Computed values

DFT-PBEsol gives CdHg3ZnS5 [R3m] a formation energy of -0.39 eV atom⁻¹.